Si0.5Ge0.5(100)-(2×1), with one H on each dimer atom, after adsorbing 13.1 O per nm², removal of one surface atom as GeO(g), 1.23 nm² cell by RPBE//r2SCAN+rVV10 (remark: not checked against measurements; a rebuilt layer, which a real surface needn't reach; an upper bound; one random arrangement of the alloy) → removal energy (at the easiest site found, with any ligands taken from the surface) 2.90 eV
free-standing ZrO₂ slab (parent phase: monoclinic P21/c, orientation: (110), cation layers: 8), adsorbate-free (1 × 2) surface unit cell by LDA on r2SCAN+rVV10 geometries (remark: not checked against measurements) → surface energy (mean of both faces) 1.6 J/m2, energy relative to the bulk monoclinic (P21/c) phase 469.4 meV per cation, magnitude of the difference between its faces' vacuum levels 0.00 eV